Simulation summary

Compound  Symmetry  Theory  Magnitude of the valence-band spin splitting [meV]  Valence-band spin-splitting constant [eV Å]  Spin splitting of the conduction band [meV]  CB spin-splitting coefficient α [eV Å]
C16H8Cl2N2O2S2  P-1, no. 2  r2SCAN with spin–orbit coupling  0.00  0.00  0.00  0.00